Simulation summary

Calculations on O_i point defect near the interface of a-Al$_{2}$O$_{3}$ on a-InGa$_{3}$Zn$_{2}$O$_{8}$ (1.2 Å into the amorphous Al2O3 from interface 2, bonded to 1 Ga + 1 O + 1 Zn at charge +2, bonded to 2 Al + 1 Zn at charge -2) with HSE06 (remark: one site in one model; the glass itself may hold the carrier; its depth differs with its charge; this method missed its lab check) yield an ε(+2/+1) − E$_{VBM}$, a-InGa$_{3}$Zn$_{2}$O$_{8}$ of 0.49 eV, a thermodynamic transition level (+2/+1), energy below the conduction band minimum of amorphous InGa$_{3}$Zn$_{2}$O$_{8}$ of 2.37 eV, an ε(+2/+1) − E$_{VBM}$, a-Al$_{2}$O$_{3}$ of 0.13 eV and a thermodynamic transition level (+2/+1), energy below the conduction band minimum of amorphous Al$_{2}$O$_{3}$ of 5.30 eV.